DFT results

PBEsol run on ScTaAlAs [Pm, No. 6] finished: ρ = 7.944 g/cm3, mean NN distance = 2.602 angstrom, lattice parameter a = 5.247 angstrom, lattice parameter b = 3.802 angstrom, unit-cell edge length c = 6.870 angstrom, ∠(a, c) of the conventional cell = 90.23 degrees
r2SCAN run on HfSn3Se4S4 [R3m, No. 160], 1:1 superlattice finished: ρ = 5.346 g/cm3, mean NN distance = 2.610 angstrom, lattice parameter a = 7.574 angstrom, unit-cell edge length c = 18.36 angstrom, mean separation ⟨d⟩ between sulfur and its 3 closest neighbors = 2.593 angstrom, mean separation ⟨d⟩ between selenium and its 3 closest neighbors = 2.700 angstrom
LDA run on InGaB2P2Sb2 [P3m1, No. 156], 3:3 superlattice finished: ρ = 5.365 g/cm3, mean NN distance = 2.160 angstrom, lattice parameter a = 3.782 angstrom, unit-cell edge length c = 38.36 angstrom, mean separation ⟨d⟩ between gallium and its 4 closest neighbors = 2.409 angstrom, mean separation ⟨d⟩ between indium and its 4 closest neighbors = 2.528 angstrom
PBEsol run on Cs2CdPbF6 [Fm-3m, No. 225], 1:1 superlattice finished: ρ = 5.829 g/cm3, mean NN distance = 2.458 angstrom, lattice parameter a = 9.272 angstrom, mean separation ⟨d⟩ between lead and its 6 closest neighbors = 2.405 angstrom, mean separation ⟨d⟩ between cadmium and its 6 closest neighbors = 2.231 angstrom
PBEsol run on Ru2Co2Zn2SiGe [P-4m2], 2 + 2 superlattice finished: ρ = 9.501 g/cm3, mean NN distance = 2.494 angstrom, lattice parameter a = 4.084 angstrom, unit-cell edge length c = 11.55 angstrom, mean separation ⟨d⟩ between germanium and its 8 closest neighbors = 2.517 angstrom, mean separation ⟨d⟩ between silicon and its 8 closest neighbors = 2.486 angstrom
LDA run on NaLiTaNbO6 [R3, No. 146], 1:1 superlattice finished: ρ = 6.057 g/cm3, mean NN distance = 1.961 angstrom, lattice parameter a = 5.272 angstrom, unit-cell edge length c = 13.66 angstrom, mean separation ⟨d⟩ between niobium and its 6 closest neighbors = 1.977 angstrom, mean separation ⟨d⟩ between tantalum and its 6 closest neighbors = 1.981 angstrom
r2SCAN run on SiGe [Pmma], 2 + 2 superlattice finished: ρ = 3.920 g/cm3, mean NN distance = 2.385 angstrom, lattice parameter a = 3.922 angstrom, lattice parameter b = 3.927 angstrom, unit-cell edge length c = 5.541 angstrom, mean separation ⟨d⟩ between germanium and its 4 closest neighbors = 2.420 angstrom
PBEsol run on CsSnBrICl [P4/mmm], 2 + 2 superlattice finished: ρ = 4.121 g/cm3, mean NN distance = 3.108 angstrom, lattice parameter a = 5.878 angstrom, unit-cell edge length c = 23.04 angstrom, mean separation ⟨d⟩ between iodine and its 2 closest neighbors = 2.947 angstrom, mean separation ⟨d⟩ between chlorine and its 2 closest neighbors = 2.939 angstrom
PBEsol run on Hf3Zr3C2N2 [R32, No. 155], 1:1 superlattice finished: ρ = 10.03 g/cm3, mean NN distance = 2.259 angstrom, lattice parameter a = 5.612 angstrom, unit-cell edge length c = 15.69 angstrom, mean separation ⟨d⟩ between zirconium and its 4 closest neighbors = 2.292 angstrom, mean separation ⟨d⟩ between hafnium and its 4 closest neighbors = 2.257 angstrom
PBE run on HfFeNi [Imma, No. 74], 1:1 superlattice finished: ρ = 11.65 g/cm3, mean NN distance = 2.576 angstrom, lattice parameter a = 4.854 angstrom, lattice parameter b = 4.901 angstrom, unit-cell edge length c = 7.026 angstrom, mean separation ⟨d⟩ between nickel and its 6 closest neighbors = 2.458 angstrom
r2SCAN run on Ti2TaNbCu2Ru2 [Pmmm], 1 + 1 superlattice finished: ρ = 9.696 g/cm3, mean NN distance = 2.673 angstrom, lattice parameter a = 4.399 angstrom, lattice parameter b = 4.410 angstrom, unit-cell edge length c = 6.169 angstrom, mean separation ⟨d⟩ between ruthenium and its 8 closest neighbors = 2.689 angstrom
LDA run on FeCoNi2B4 [Pmm2, No. 25], 2:2 superlattice finished: ρ = 7.568 g/cm3, mean NN distance = 1.930 angstrom, lattice parameter a = 2.829 angstrom, lattice parameter b = 2.975 angstrom, unit-cell edge length c = 14.36 angstrom, mean separation ⟨d⟩ between iron and its 7 closest neighbors = 2.095 angstrom
PBEsol run on Hg2SiGeN4 [P3m1], 2 + 2 superlattice finished: ρ = 8.924 g/cm3, mean NN distance = 1.897 angstrom, lattice parameter a = 3.181 angstrom, unit-cell edge length c = 23.70 angstrom, mean Si NN distance = 1.638 angstrom
PBEsol run on BaSrPt2Al2 [Pmm2, No. 25], 1:1 superlattice finished: ρ = 7.259 g/cm3, mean NN distance = 2.783 angstrom, lattice parameter a = 4.273 angstrom, lattice parameter b = 4.828 angstrom, unit-cell edge length c = 7.418 angstrom, mean separation ⟨d⟩ between barium and its 12 closest neighbors = 3.463 angstrom
PBEsol run on HCdOBr [P63mc, No. 186] finished: ρ = 5.433 g/cm3, mean NN distance = 1.754 angstrom, lattice parameter a = 3.733 angstrom, unit-cell edge length c = 10.60 angstrom, mean separation ⟨d⟩ between bromine and its 6 closest neighbors = 2.793 angstrom
PBEsol run on Mg3Zn3S4Se2 [R3, No. 146], 2:2 superlattice finished: ρ = 3.505 g/cm3, mean NN distance = 2.388 angstrom, lattice parameter a = 6.841 angstrom, unit-cell edge length c = 38.93 angstrom, mean separation ⟨d⟩ between zinc and its 4 closest neighbors = 2.392 angstrom, mean separation ⟨d⟩ between magnesium and its 4 closest neighbors = 2.459 angstrom
PBEsol run on Ni3Sn2Sb2 [Cm] finished: ρ = 8.769 g/cm3, mean NN distance = 2.569 angstrom, lattice parameter a = 12.12 angstrom, lattice parameter b = 4.031 angstrom, unit-cell edge length c = 5.245 angstrom, ∠(a, c) of the conventional cell = 103.9 degrees
PBE run on Pb2Sn2SeSTe2 [Pm, No. 6], 2:2 superlattice finished: ρ = 6.819 g/cm3, lattice parameter a = 8.871 angstrom, lattice parameter b = 4.413 angstrom, unit-cell edge length c = 12.67 angstrom
PBE run on rock-salt TiN [Fm-3m] finished: ρ = 5.366 g/cm3, mean NN distance = 2.123 angstrom, lattice parameter a = 4.247 angstrom, mean separation ⟨d⟩ between titanium and its 6 closest neighbors = 2.123 angstrom [observed: density = 5.4 g/cm³ (face-centred cubic, 298 K), a = 4.234 Å (rock salt (B1), powder, X-ray diffraction)]
PBE run on Cu6GaSn [P-3m1, No. 164], 2:2 superlattice finished: ρ = 8.606 g/cm3, mean NN distance = 2.609 angstrom, lattice parameter a = 5.403 angstrom, unit-cell edge length c = 8.696 angstrom, mean separation ⟨d⟩ between tin and its 12 closest neighbors = 2.728 angstrom, mean separation ⟨d⟩ between gallium and its 12 closest neighbors = 2.676 angstrom
PBE run on Co2GeSi [Pmn21] finished: ρ = 7.310 g/cm3, mean NN distance = 2.312 angstrom, lattice parameter a = 2.999 angstrom, lattice parameter b = 5.462 angstrom, unit-cell edge length c = 6.063 angstrom, mean separation ⟨d⟩ between cobalt and its 10 closest neighbors = 2.548 angstrom
PBEsol run on AlGaCO [P3m1, No. 156], 3:3 superlattice finished: ρ = 4.366 g/cm3, mean NN distance = 1.937 angstrom, lattice parameter a = 3.257 angstrom, unit-cell edge length c = 15.49 angstrom, mean separation ⟨d⟩ between gallium and its 4 closest neighbors = 1.998 angstrom, mean separation ⟨d⟩ between aluminum and its 4 closest neighbors = 1.962 angstrom
PBE run on ordered Mo0.5W0.5O3 [P4mm, No. 99], 1:1 superlattice finished: ρ = 5.382 g/cm3, mean NN distance = 1.815 angstrom, lattice parameter a = 5.313 angstrom, unit-cell edge length c = 4.107 angstrom, mean separation ⟨d⟩ between tungsten and its 5 closest neighbors = 1.875 angstrom, mean separation ⟨d⟩ between molybdenum and its 5 closest neighbors = 1.865 angstrom
PBEsol run on NiPtAg2Cu4 [P4/mmm], 2 + 2 superlattice finished: ρ = 11.57 g/cm3, mean NN distance = 2.552 angstrom, lattice parameter a = 4.264 angstrom, unit-cell edge length c = 11.42 angstrom, mean separation ⟨d⟩ between platinum and its 14 closest neighbors = 2.762 angstrom, mean separation ⟨d⟩ between nickel and its 14 closest neighbors = 2.709 angstrom